optB88-vdW//r2SCAN+rVV10 predicts that the reaction [C2H5S]* + Mo(CO)6 → [C2H5S]Mo(CO)5* + CO at a full inhibitor layer of ethanethiol (bound by EtSH → C2H5S* + ½ H2; 5.0 per nm²) on pristine TiN(100) (1.78 nm² cell) (remark: not checked against measurements; an unconfirmed saddle; other bonds change too) has a transition-state level, with the zero of energy at the separated reactants of 1.03 eV.

optB88-vdW//r2SCAN+rVV10 predicts that the reaction MoCl5 → MoCl4* + Cl* at a full inhibitor layer of (dimethylamino)trimethylsilane (bound by SiMe3(NMe2) → SiC5H14N* + ½ H2; 1.9 per nm²), less one molecule per cell, on bare Ir(111) slab (1.59 nm² cell) (remark: not checked against measurements) has a transition-state level, with the zero of energy at the separated reactants of -3.41 eV, a barrier height measured from the adsorbed state of 0.26 eV, a shift of the transition-state energy by the inhibitor, inhibited less uninhibited surface, each at its best site of -0.22 eV and a ΔE, separated reactants → adsorbed products of -3.73 eV.

transition-state theory on r2SCAN+rVV10 predicts that the reaction HfI4 → HfI3* + I* at a full inhibitor layer of ethanol (bound by EtOH → C2H5O* + ½ H2; 5.7 per nm²) on bare Ru(0001) slab (1.57 nm² cell, gas at 10 Pa) (remark: not checked against measurements; an inhibitor lifts off the surface, over an unknown barrier; from a constrained structure, not a true saddle; includes a rearrangement of the surface; other bonds change too; the inhibitors move aside, over an unknown barrier; the top may be a constrained point on the way into the layer; with estimated vibrations) has a log10 of the first-order pre-exponential factor for reaction of the adsorbed species in s⁻¹ at 250 °C of 12.7.

r2SCAN+rVV10 predicts that H2 adsorbed on a full inhibitor layer of butyl(dimethylamino)dimethylsilane (bound by SiMe2(nBu)(NMe2) + H* → SiC6H15* + C2H7N; 2.1 per nm²) on a-SiO2 slab with 4.1 surface OH per nm² (1.45 nm² cell) (remark: one patch of a glass that a learned potential made; the slab has a lower form) has an adsorption-induced dipole moment per cell, positive if its positive end points away from the surface of 0.00 e Å, a ZPE correction to the adsorption energy of 0.10 eV and a harmonic entropy change of adsorption, ΔS_ads(250 °C, 1 bar) of -97 J/(mol K).